Calculated properties

compound  symmetry  functional  average electron effective mass [m_0]
orthorhombic ordered Mg0.8Zn0.2O  Immm, orthorhombic  DFT-LDA  0.35